Simulation summary

We ran DD-PBE0 on HSE06 geometries on a Ti dopant on an Al site adjacent to a Zr dopant on an Al site in w-AlN (charge 0, spin 1, about Cs symmetry, nucleus: Al with 4 N at 1.83 to 1.90 Å, 3.23 Å from the atom with the most spin, mean of 2 alike) (remark: the ground state is unsure) and found that its quadrupole coupling constant C_Q(²⁷Al) is 3.51 MHz and its site spin magnetisation (Voronoi-cell integration) is 0.014 electrons.